{"formula": "monoclinic Mg2Mn3VS8", "sg": "C2/m, monoclinic", "xc": "r2SCAN", "magnetic polarization J [T]": 0.26}
{"formula": "monoclinic Ba8Au5", "sg": "C2/m, monoclinic", "xc": "r2SCAN", "N(EF) including spin-orbit coupling [per eV per atom]": 0.86}